* Cu3NaS2 [No. 164]: r²SCAN+rVV10 formation energy -0.45 eV/atom
* ZnFe2W [No. 225], spin-restricted: r²SCAN formation energy 0.24 eV/atom
* InO [No. 58]: r²SCAN formation energy -1.41 eV/atom
* Fe5O6 [No. 36]: r²SCAN+U formation energy -1.52 eV/atom
* V3Tl2O7 [No. 8]: r²SCAN+U formation energy -2.09 eV/atom
* ZnAuRb [No. 164]: r²SCAN formation energy -0.24 eV/atom
* CsVF3 [Pm-3m]: HSE formation energy -3.08 eV/atom
* HgCu2SiTe3Se [No. 8]: r²SCAN+rVV10 formation energy -0.17 eV/atom
* Cs3AsTe3 [No. 14]: r²SCAN+rVV10 formation energy -0.93 eV/atom
* half-Heusler PtHfGe: r²SCAN formation energy -1.09 eV/atom
* CuO [Pbam]: r²SCAN+U formation energy -0.79 eV/atom; vs lab value: CuO (monoclinic, C2/c): formation enthalpy = -157.3 kJ/mol, or -0.8152 eV/atom
* TiNaOF3 [No. 40]: r²SCANh formation energy -3.42 eV/atom
* TiRu2Ge [No. 123]: r²SCAN+rVV10 formation energy -0.61 eV/atom
* InSn2Sb [R3m]: r²SCAN formation energy -0.10 eV/atom
* Y2SrTe3 [No. 71]: r²SCAN+rVV10 formation energy -1.67 eV/atom
* Y2O7Te2 [No. 138]: r²SCAN formation energy -2.43 eV/atom